First-principles data

4H-silicon carbide, Mo at the Si position, polytype 4H, quasicubic silicon site, charge-neutral with 2 unpaired electrons, 1×10^20 defects per cm³, mean over all directions; PBEsol (partly with r2SCAN force constants) + T-matrix and Boltzmann transport (remark: the same calculation in r2SCAN missed its lab check; leaves out scattering by the defect's spin or reorientation; from a small supercell, whose images affect the defect strongly); κL (300 K, boundary MFP 20 nm): 25.1 W/m·K; κL (300 K, boundary MFP 100 nm): 53.0 W/m·K; κL (300 K, boundary MFP 1000 nm): 84.7 W/m·K
wurtzite AlN in P63mc, Pt on Al's site, neutral, 3 unpaired electrons, averaged over directions; PBEsol (partly with r2SCAN force constants) + T-matrix and Boltzmann transport (remark: the same calculation in r2SCAN missed its lab check; leaves out scattering by the defect's spin or reorientation); lattice thermal conductivity at 300 K for a defect concentration of 1 × 10¹⁷ cm⁻³: 307 W/m·K; κL at 300 K with 1 × 10¹⁸ defects/cm³: 292 W/m·K; phonon contribution to the thermal conductivity at 300 K with 1 × 10¹⁹ defects per cm³: 240 W/m·K; lattice thermal conductivity (LTC) with 1 × 10^20 defects/cm^3 at T = 300 K: 113 W/m·K; phonon thermal conductivity at 300 K and a defect density of 1 × 10²¹ cm⁻³: 25.7 W/m·K
diamond cubic silicon, O substitutional, charge state -1, 1 unpaired electron, off-center O, resembling a vacancy-interstitial pair, phonon-carrier scattering neglected; PBEsol (partly with r2SCAN force constants) + T-matrix and Boltzmann transport (remark: the same calculation in r2SCAN missed its lab check on dopants that give free carriers; leaves out scattering by the defect's spin or reorientation; rough, as it's largely extrapolated to long waves; from a small supercell, whose images affect the defect strongly; rough, as an atom is too loosely held to be harmonic; sensitive to a small gap between the defect's levels); phonon thermal conductivity at 300 K and a defect density of 1 × 10²¹ cm⁻³: 15.3 W/m·K
cubic diamond (carbon), I substitutional, charge state +1, free-carrier scattering neglected; HSE06 (partly with r2SCAN force constants) + T-matrix and Boltzmann transport (remark: the same calculation in r2SCAN missed its lab check on dopants that give free carriers; rough, as it's largely extrapolated to long waves; from a small supercell, whose images affect the defect strongly; the force constants are rough); phonon thermal conductivity at 300 K and a defect density of 1 × 10²¹ cm⁻³: 92.1 W/m·K
indium gallium zinc oxide in R3m, Ge at the Zn position, ordered cell, q = +2, no phonon-electron scattering, n_def = 1e20 cm⁻³, isotropic average; HSE06 (partly with r2SCAN force constants) + T-matrix and Boltzmann transport (remark: the same calculation in r2SCAN missed its lab check on dopants that give free carriers; the defect's scattering is probably a little low; the real, disordered material conducts heat much less well); κL (300 K, boundary MFP 20 nm): 5.13 W/m·K; κL (300 K, boundary MFP 100 nm): 8.71 W/m·K; κL (300 K, boundary MFP 1000 nm): 14.5 W/m·K
corundum (aluminum oxide), In at the Al position, charge state -2, off-center In, phonon-carrier scattering neglected, directionally averaged; PBEsol (partly with r2SCAN force constants) + T-matrix and Boltzmann transport (remark: the same calculation in r2SCAN missed its lab check on dopants that give free carriers; the defect's scattering is probably a little low; may not be converged in the phonon mesh); lattice thermal conductivity at 300 K for a defect concentration of 1 × 10¹⁷ cm⁻³: 36.4 W/m·K; κL at 300 K with 1 × 10¹⁸ defects/cm³: 36.1 W/m·K; phonon contribution to the thermal conductivity at 300 K with 1 × 10¹⁹ defects per cm³: 33.6 W/m·K; lattice thermal conductivity (LTC) with 1 × 10^20 defects/cm^3 at T = 300 K: 23.6 W/m·K; phonon thermal conductivity at 300 K and a defect density of 1 × 10²¹ cm⁻³: 10.3 W/m·K